DFT results

r2SCAN meta-GGA run on low-density amorphous InGaZnO4 (mass density 5.53 g/cm³) containing an H_i defect, 168-atom sample no. 6 (remark: a learned potential made the glass; the activation energy is too high, to judge by measurements) finished: effective long-range hopping barrier with the deepest site as energy zero, charge +1 = 1.38 eV
r2SCAN meta-GGA run on oxygen vacancy in amorphous In–Ga–O (In:Ga = 1:2), 180-atom sample no. 1 (remark: a learned potential made the glass; not checked against measurements; a lower path may be missing) finished: effective long-range hopping barrier with the deepest site as energy zero, charge +2 = 1.25 eV
HSE06 (relaxed in HSE06) run on H interstitial in amorphous In-Ga-Zn-O (In:Ga:Zn = 3:1:1), 168-atom sample no. 4 (remark: a learned potential made the glass; the activation energy is too high, to judge by measurements) finished: effective long-range hopping barrier with the deepest site as energy zero, charge +1 = 1.08 eV
DD-PBE0 run on oxygen vacancy in amorphous Ga–Zn–O (Ga:Zn = 5:1), mean over samples (remark: a learned potential made the glass; not checked against measurements) finished: effective long-range hopping barrier with the deepest site as energy zero, charge +2 = 1.69 eV
r2SCAN meta-GGA run on hydrogen interstitial defect in a-Ga-Zn-O, Ga/Zn = 1/2, 156-atom sample no. 4 (remark: a learned potential made the glass; the activation energy is too high, to judge by measurements) finished: effective long-range hopping barrier with the deepest site as energy zero, charge +1 = 1.37 eV
DD-PBE0 run on an O vacancy in amorphous In-Ga-Zn oxide (In:Ga:Zn = 2:3:1), 174-atom sample no. 6 (remark: a learned potential made the glass; not checked against measurements; a lower path may be missing) finished: effective long-range hopping barrier with the deepest site as energy zero, charge +2 = 1.74 eV
HSE06 (relaxed in HSE06) run on oxygen vacancy in amorphous In–Zn–O (In:Zn = 2:1), 168-atom sample no. 3 (remark: a learned potential made the glass; not checked against measurements; corrected for the glass's own relaxation; a lower path may be missing) finished: effective long-range hopping barrier with the deepest site as energy zero, charge +2 = 1.21 eV
DD-PBE0 run on interstitial H in amorphous In-Ga oxide (In:Ga = 3:1), mean over samples (remark: a learned potential made the glass; the activation energy is too high, to judge by measurements) finished: effective long-range hopping barrier with the deepest site as energy zero, charge +1 = 1.31 eV
HSE06 (relaxed in HSE06) run on V_O in a-In-Ga-Zn-O (In:Ga:Zn = 1:3:6), 154-atom sample no. 5 (remark: a learned potential made the glass; not checked against measurements) finished: effective long-range hopping barrier with the deepest site as energy zero, charge +2 = 1.54 eV
HSE06 (relaxed in HSE06) run on H interstitial in amorphous In-Ga-Zn-O (In:Ga:Zn = 5:1:6), mean over samples (remark: a learned potential made the glass; the activation energy is too high, to judge by measurements) finished: effective long-range hopping barrier with the deepest site as energy zero, charge +1 = 1.17 eV
HSE06 (relaxed in HSE06) run on an O vacancy in amorphous In-Ga-Zn oxide (In:Ga:Zn = 4:2:3), 168-atom sample no. 5 (remark: a learned potential made the glass; not checked against measurements) finished: effective long-range hopping barrier with the deepest site as energy zero, charge +2 = 1.59 eV
HISS run on oxygen vacancy in amorphous In–Zn–O (In:Zn = 1:1), mean over samples (remark: a learned potential made the glass; not checked against measurements) finished: effective long-range hopping barrier with the deepest site as energy zero, charge +2 = 1.42 eV
r2SCAN meta-GGA run on interstitial H in amorphous In-Ga oxide (In:Ga = 1:1), 180-atom sample no. 7 (remark: a learned potential made the glass; the activation energy is too high, to judge by measurements) finished: effective long-range hopping barrier with the deepest site as energy zero, charge +1 = 1.67 eV
HISS run on hydrogen interstitial defect in a-Ga-Zn-O, Ga/Zn = 1/1, 162-atom sample no. 2 (remark: a learned potential made the glass; the activation energy is too high, to judge by measurements) finished: effective long-range hopping barrier with the deepest site as energy zero, charge +1 = 1.25 eV
HSE06 hybrid DFT run on interstitial H in amorphous Ga-Zn oxide (Ga:Zn = 2:1), 168-atom sample no. 8 (remark: a learned potential made the glass; the activation energy is too high, to judge by measurements) finished: effective long-range hopping barrier with the deepest site as energy zero, charge +1 = 1.38 eV
DD-PBE0 run on H interstitial in amorphous In-Ga-Zn-O (In:Ga:Zn = 1:2:1), 171-atom sample no. 6 (remark: a learned potential made the glass; the activation energy is too high, to judge by measurements) finished: effective long-range hopping barrier with the deepest site as energy zero, charge +1 = 1.36 eV
r2SCAN meta-GGA run on oxygen vacancy in amorphous In–Zn–O (In:Zn = 1:5), 150-atom sample no. 5 (remark: a learned potential made the glass; not checked against measurements) finished: effective long-range hopping barrier with the deepest site as energy zero, charge +2 = 1.33 eV
DD-PBE0 run on hydrogen interstitial defect in a-In-Zn-O, In/Zn = 1/3, 153-atom sample no. 4 (remark: a learned potential made the glass; the activation energy is too high, to judge by measurements; the highest saddle's energy is only estimated) finished: effective long-range hopping barrier with the deepest site as energy zero, charge +1 = 1.15 eV
r2SCAN meta-GGA run on hydrogen interstitial defect in a-In-Ga-O, In/Ga = 1/5, 180-atom sample no. 1 (remark: a learned potential made the glass; the activation energy is too high, to judge by measurements) finished: effective long-range hopping barrier with the deepest site as energy zero, charge +1 = 1.44 eV
HSE06 (relaxed in HSE06) run on V_O in a-In-Ga-Zn-O (In:Ga:Zn = 10:1:1), 177-atom sample no. 2 (remark: a learned potential made the glass; not checked against measurements) finished: effective long-range hopping barrier with the deepest site as energy zero, charge +2 = 1.30 eV
r2SCAN meta-GGA run on H interstitial in amorphous In-Ga-Zn-O (In:Ga:Zn = 1:4:1), 174-atom sample no. 2 (remark: a learned potential made the glass; the activation energy is too high, to judge by measurements) finished: effective long-range hopping barrier with the deepest site as energy zero, charge +1 = 1.38 eV
HISS run on H interstitial in amorphous In-Ga-Zn-O (In:Ga:Zn = 4:1:1), mean over samples (remark: a learned potential made the glass; the activation energy is too high, to judge by measurements) finished: effective long-range hopping barrier with the deepest site as energy zero, charge +1 = 1.58 eV
DD-PBE0 run on oxygen vacancy point defect in non-crystalline Ga2O3, 180-atom sample no. 6 (remark: a learned potential made the glass; not checked against measurements; corrected for the glass's own relaxation) finished: effective long-range hopping barrier with the deepest site as energy zero, charge +2 = 1.92 eV
HISS run on an O vacancy in amorphous In-Zn oxide (In:Zn = 5:1), 174-atom sample no. 7 (remark: a learned potential made the glass; not checked against measurements; the highest saddle's energy is only estimated; corrected for the glass's own relaxation) finished: effective long-range hopping barrier with the deepest site as energy zero, charge +2 = 0.86 eV